First-principles data

trigonal MgCl2 (0001)/trigonal CaMg2Sb2 (0001) / r²SCAN+rVV10 with HSE06 band edges / valence band lineup (MgCl2 measured from CaMg2Sb2) -5.55 eV / conduction band lineup (MgCl2 measured from CaMg2Sb2) 0.278 eV
P42/mnm MnO2(110) on Pnma YF3(010) / r²SCAN+rVV10 with HSE06 band edges / valence band lineup (MnO2 measured from YF3) 2.98 eV / conduction band lineup (MnO2 measured from YF3) -5.56 eV
4H SiC (0001)A/rhombohedral Ba3Nb2O8 (0001) / r²SCAN+rVV10 with HSE06 band edges / valence band lineup (SiC measured from Ba3Nb2O8) 3.20 eV / conduction band lineup (SiC measured from Ba3Nb2O8) 0.156 eV
I4/mmm Ba2HfS4(110) on P42/mnm TiO2(110) / r²SCAN+rVV10 with HSE06 band edges / valence band lineup (Ba2HfS4 measured from TiO2) 1.98 eV / conduction band lineup (Ba2HfS4 measured from TiO2) 0.232 eV